{"compound": "HfO2: polar orthorhombic HfO2 with 1 N, 1 Y and 1 H added, and 1 Hf and 1 O removed, in charge state −1, structure 5e8406", "method": "DFT (r2SCAN)", "energy from the start [eV]": -1.16}
{"compound": "Tl₂CdCl₄", "space_group": "P2₁", "method": "r2SCAN+rVV10", "net magnetic moment [μB per atom]": 0.00}